Compound; Symmetry; Case; Functional; Remark; Net magnetic moment [μB per atom]
tetragonal Al1 B1 Co4; I422; -; MS2; -; 0.9
monoclinic Ag1 Co3 Cu2; Pm; -; BLYP; -; 0.8
(10-11)-oriented rhombohedral Co3 Rh2 surface; R-3m; 8.9 Å slab; r²SCAN; -; 1.6
tetragonal titanium(III) phosphide (TiP); I41md; -; HSE; -; 0.4
YMoO3; Pnma; (100) surface, 8.8 Å film; HSE12s; not the ground state; 0.6
(11-20)-oriented trigonal C1 Cr1 Mo1 surface; P3m1; 5.9 Å slab; r²SCAN; doubtful; 0.4
(010)-oriented orthorhombic Cr1 In2 O8 Te1 surface; Cmmm; 10.3 Å slab; r²SCAN+rVV10; -; 0.2
(101)-oriented tetragonal Mn3 Ni2 surface; P4/mmm; 10.8 Å slab; GGA-PBEsol; doubtful; 1.8